Simulation summary

At the r2SCAN+rVV10 level, wurtzite Al₀.₇₅Sc₀.₂₅N alloyed with Y at 16.7% of the cation sites (fully relaxed Al₂₈Sc₁₂Y₈N₄₈ supercell, one special quasi-random structure) shows an ε⊥(0) relative to c at fixed strain of 10.32 and an ε∥(0) for E ∥ c at fixed strain of 14.37.
At the r2SCAN+rVV10 level, wurtzite GaN alloyed with La at 25% of the cation sites (fully relaxed Ga₃₆La₁₂N₄₈ supercell, one special quasi-random structure) (remark: not checked against measurements) shows an ε⊥(0) relative to c at fixed strain of 14.72 and an ε∥(0) for E ∥ c at fixed strain of 17.19.
According to PBEsol, wurtzite AlN co-doped with Ca (16.7% of cation sites) and Ti (16.7% of cation sites) ((0001) epitaxial film, 0% biaxial strain, alloy modeled by one Al₃₂Ca₈Ti₈N₄₈ SQS) (remark: not checked against measurements) has an ε⊥(0) relative to c at fixed strain of 10.84 and an ε∥(0) for E ∥ c at fixed strain of 13.55.
At the r2SCAN level, wurtzite GaN with Zn on 12.5% of the cation sites and Mo on 4.17% of the cation sites (stress-free, one quasi-random Ga40Zn6Mo2N48 cell) (remark: not checked against measurements) shows an ε⊥(0) relative to c at fixed strain of 11.29 and an ε∥(0) for E ∥ c at fixed strain of 13.39.
According to PBEsol, wurtzite GaN with Zn on 16.7% of the cation sites and Si on 16.7% of the cation sites ((0001) film at +2% biaxial strain, one quasi-random Ga32Zn8Si8N48 cell) (remark: not checked against measurements) has an ε⊥(0) relative to c at fixed strain of 11.43 and an ε∥(0) for E ∥ c at fixed strain of 11.86.
According to r2SCAN+rVV10, wurtzite AlN alloyed with Sc at 50% of the cation sites ((0001) epitaxial film, 0% biaxial strain, alloy modeled by one Al₂₄Sc₂₄N₄₈ SQS) (remark: not checked against measurements) has an ε⊥(0) relative to c at fixed strain of 10.24 and an ε∥(0) for E ∥ c at fixed strain of 18.17.
At the LDA level, w-AlN:(Be,O) with Be substituting 4.17% of cations and O substituting 4.17% of anions (fully relaxed Al₄₆Be₂N₄₆O₂ supercell, one special quasi-random structure) shows an ε⊥(0) relative to c at fixed strain of 8.16 and an ε∥(0) for E ∥ c at fixed strain of 9.52.
At the HSE06 level, wurtzite AlN alloyed with B at 4.17% of the cation sites (fully relaxed Al₄₆B₂N₄₈ supercell, one special quasi-random structure) shows an ε⊥(0) relative to c at fixed strain of 7.92 and an ε∥(0) for E ∥ c at fixed strain of 9.29.
At the r2SCAN level, wurtzite AlN co-doped with Ca (8.33% of cation sites) and Hf (8.33% of cation sites) ((0001) epitaxial film, 0% biaxial strain, alloy modeled by one Al₄₀Ca₄Hf₄N₄₈ SQS) (remark: not checked against measurements) shows an ε⊥(0) relative to c at fixed strain of 8.74 and an ε∥(0) for E ∥ c at fixed strain of 10.98.
According to LDA, wurtzite AlN co-doped with Zn (12.5% of cation sites) and Ti (12.5% of cation sites) (fully relaxed Al₃₆Zn₆Ti₆N₄₈ supercell, one special quasi-random structure) has an ε⊥(0) relative to c at fixed strain of 9.78 and an ε∥(0) for E ∥ c at fixed strain of 12.68.
At the PBEsol level, Sn-substituted wurtzite Zn₀.₆₇Mg₀.₃₃O (cation-site fraction 2.08%) with compensating cation vacancies (cation-site fraction 2.08%) (fully relaxed Zn₃₀Mg₁₆SnO₄₈ supercell, one special quasi-random structure) (remark: not checked against measurements) shows an ε⊥(0) relative to c at fixed strain of 8.19 and an ε∥(0) for E ∥ c at fixed strain of 10.14.
According to PBEsol, wurtzite AlN alloyed with Ga at 66.7% of the cation sites (fully relaxed Ga₃₂Al₁₆N₄₈ supercell, one special quasi-random structure) has an ε⊥(0) relative to c at fixed strain of 9.43 and an ε∥(0) for E ∥ c at fixed strain of 10.58.